First-principles data

Within HSE, the carbon–carbon complex (C_Ge–C_Ge) in Ge-I is found to have a transition level above valence band (0/-1) of 0.52 eV, a transition level below conduction band (0/-1) of 0.23 eV, a transition level above valence band (-1/-2) of 0.63 eV, a transition level below conduction band (-1/-2) of 0.12 eV, a transition level above valence band (-2/-3) of 0.68 eV and a transition level below conduction band (-2/-3) of 0.07 eV.
A selenium vacancy (V_Se) in ordered Mg₀.₄Cd₀.₆Se in I4̄m2, #119 (direct coordinates 0 0.5 0.25, Wyckoff symbol 2c) was studied in HSE, where its transition level above valence band (+2/0) equals 1.31 eV and its transition level below conduction band (+2/0) equals 0.95 eV.
Within HSE, O vacancy in Ba7Zr(BO3)6 in R-3 (site 18f at 0.04 0.87 0.17) is found to have a transition level above valence band (+2/+1) of 2.95 eV, a transition level below conduction band (+2/+1) of 2.79 eV, a transition level above valence band (+1/0) of 3.39 eV, a transition level below conduction band (+1/0) of 2.35 eV, a transition level above valence band (0/-1) of 5.34 eV and a transition level below conduction band (0/-1) of 0.41 eV.
A thulium antisite on the cesium site (Tm_Cs) in CsTmS₂ in R3̄m, #166 was studied in HSE (remark: 4f levels left out), where its transition level above valence band (+2/+1) equals 2.32 eV and its transition level below conduction band (+2/+1) equals 0.68 eV.